DFT results

crystal  symmetry  case  method  result
AlGaNiPd  P4mm  -  PBEsol  DOS within ~0.2 eV of EF 0.367 states/eV per atom; Fermi-surface average of vF 7.981 10⁵ m/s; G_Hill 52.94 GPa; E_Hill 144.0 GPa; elastic stiffness constant C11 206.8 GPa; elastic stiffness constant C12 150.4 GPa
Zn5CdS6  P3m1  neutral vacant S site (site 6 of 6), 36-atom simulation cell, with respect to the elemental phases  PBEsol  defect formation energy 3.85 eV
BiSb3Se3Te3  Cm  2D form, 2-layer slab  r2SCAN  computed bandgap energy 0.55 eV
PbSnSTe  R3m  neutral S vacancy, 28-atom cell, from the pure elements  PBE  defect formation energy 1.92 eV
wurtzite AlP  -  (10-10) facet, 10.0 Å slab  HSE06@PBE  ionization potential (IP) 6.18 eV
GeSiN2O  Cm  -  MACE-MPA-0 (machine-learned potential)  atomic volume 13.1 Å³/atom
AlAg  Pm  Ga substituting for Al (site 2 of 4), on 1 of 16 sublattice sites  r2SCAN  DOS within ~0.4 eV of EF 0.287 states/eV per atom
GaSb  -  (110) thin film, roughly 9 angstroms thick  PBE  unit-cell parameter a 4.392 Å; unit-cell parameter b 6.211 Å; mean nearest-neighbor separation 2.680 Å; separation of the outermost nuclei along the surface normal 7.193 Å